ordered Cd$_{0.5}$Hg$_{0.5}$S (R3m, No. 160), S-site Se (Se$_{S}$) (next to 3 Cd and 1 Hg), sublattice concentration 1/14 | LDA (remark: doubtful: it includes the strain energy of another functional's geometry) | substitutional energy 0.27 eV
LaIrSi-type BaPtAs, (001) face, thickness t = 10.1 Å | PBEsol | surface formation energy 0.79 J/m^2
tetragonal SrTiO3 (I4/mcm), (100) surface, 11.0 Å film | PBEsol | surface formation energy 1.09 J/m^2
Na$_3$Cl$_2$I (P-3m1, No. 164) | PBE | c$_{13}$ 13.21 GPa | c$_{33}$ 32.68 GPa | c$_{44}$ 12.73 GPa | isotropic Poisson ratio (VRH) 0.260 | aggregate compressional wave velocity V$_P$ 3.589 km s⁻¹ | polycrystalline transverse sound velocity 2.045 km s⁻¹